DFT results

Bi3FeO6 in Cmc21, (110) surface; band alignment (HSE06, as a correction to r2SCAN) (remark: the crystal distorts in a learned potential); HSE06 conduction band offset relative to InP: 1.43 eV; valence-band discontinuity ΔE_v seen by holes from InP (HSE06 hybrid functional): 0.29 eV; limiting band-offset barrier for carriers from InP at the most stable face (HSE06): 0.29 eV
B16 Ni7 O32 Sn1 in C2, No. 5; r2SCAN+U; crystallographic density D_x: 4.49 g/cm3; formation energy with respect to competing phases: 64 meV/atom
As4 Be1 Mg1 Si2 in I-4, No. 82; r2SCAN+rVV10; net magnetization: 0.0 μ_B/atom
Co4 Y3 in Immm, No. 71, (001) slab; r2SCAN; surface energy σ: 0.9 J/m^2